First-principles data

Mg6SiO8 (Fm-3m), holes
functional: r2SCAN + SOC
maximum power factor per unit relaxation time (PF/τ) at room temperature: 32 ×10¹⁰ W/(m K² s)
maximum power factor per unit relaxation time (PF/τ) at 600 K: 46 ×10¹⁰ W/(m K² s)
maximum power factor per unit relaxation time (PF/τ) at 900 K: 48 ×10¹⁰ W/(m K² s)

monoclinic Sn$_{3}$S$_{4}$ (C2/m, No. 12), hole-type charge carriers
functional: HSE06 + SOC
maximum power factor per unit relaxation time (PF/τ) at room temperature: 9.6 ×10¹⁰ W/(m K² s)
maximum power factor per unit relaxation time (PF/τ) at 600 K: 24 ×10¹⁰ W/(m K² s)
maximum power factor per unit relaxation time (PF/τ) at 900 K: 41 ×10¹⁰ W/(m K² s)

In2GaAs3 (I-4m2), holes
functional: r2SCAN + SOC
remark: The undoped crystal's own electrons and holes change the coefficient by 10 μV/K or more up to 10¹⁹ per cm³ at 600 K and up to 10¹⁹ at 900 K, and the second set's often at heavier doping and lower temperature too. Those values, of which some even have their sign reversed, hang on the gap, and on giving electrons and holes the same relaxation time. r2SCAN usually makes a gap too narrow. HSE06 gives these bands a gap of 0.49 eV
peak thermoelectric power factor per relaxation time at room temperature for a thermopower magnitude of 100 μV/K or more: 5.8 ×10¹⁰ W/(m K² s)
peak thermoelectric power factor per relaxation time at 600 K for a thermopower magnitude of 100 μV/K or more: 25 ×10¹⁰ W/(m K² s)

ScSe2 (C2/m), holes
functional: HSE06 + SOC
maximum power factor per unit relaxation time (PF/τ) at room temperature: 15 ×10¹⁰ W/(m K² s)
maximum power factor per unit relaxation time (PF/τ) at 600 K: 40 ×10¹⁰ W/(m K² s)
maximum power factor per unit relaxation time (PF/τ) at 900 K: 61 ×10¹⁰ W/(m K² s)

monoclinic GaAlO$_{3}$, electrons as charge carriers
functional: HSE06 + SOC
maximum power factor per unit relaxation time (PF/τ) at room temperature: 2.4 ×10¹⁰ W/(m K² s)
maximum power factor per unit relaxation time (PF/τ) at 600 K: 6.8 ×10¹⁰ W/(m K² s)
maximum power factor per unit relaxation time (PF/τ) at 900 K: 12 ×10¹⁰ W/(m K² s)

rhombohedral Ag$_{8}$SF$_{6}$ (R$\bar{3}$, No. 148), hole-type charge carriers
functional: HSE06 + SOC
maximum power factor per unit relaxation time (PF/τ) at room temperature: 20 ×10¹⁰ W/(m K² s)
maximum power factor per unit relaxation time (PF/τ) at 600 K: 29 ×10¹⁰ W/(m K² s)
maximum power factor per unit relaxation time (PF/τ) at 900 K: 30 ×10¹⁰ W/(m K² s)

rhombohedral AgRhSe$_{2}$ (R$\bar{3}$m, No. 166), electrons as charge carriers
functional: HSE06 + SOC
peak thermoelectric power factor per relaxation time at 900 K for a thermopower magnitude of 100 μV/K or more: 69 ×10¹⁰ W/(m K² s)

Sr2MgP2 (Cmc21), electrons
functional: HSE06 + SOC
peak thermoelectric power factor per relaxation time at room temperature for a thermopower magnitude of 100 μV/K or more: 3.6 ×10¹⁰ W/(m K² s)
peak thermoelectric power factor per relaxation time at 600 K for a thermopower magnitude of 100 μV/K or more: 13 ×10¹⁰ W/(m K² s)
peak thermoelectric power factor per relaxation time at 900 K for a thermopower magnitude of 100 μV/K or more: 33 ×10¹⁰ W/(m K² s)